Calculations on a single Pt adatom on Ti(0001) under 3% of biaxial compression with PBEsol (remark: not checked against measurements; probably depends on the cell's size; the program warned about an electronic state; the clean slab's structure differs between functionals) yield a hopping diffusion barrier in the easiest direction of 0.271 eV.
With rev-vdW-DF2, we obtain for cyclo[CH(SiI2)CHCHCHCH](ads) → cyclo[CH(SiI)CHCHCHCH](ads) + I(ads) on Ni/Si-terminated NiSi(010), axes ordered b < a < c (remark: this method missed its lab check; a bond is so stretched that an adsorbate may be little more than its pieces) an activation barrier from the adsorbed reactant of 0.10 eV.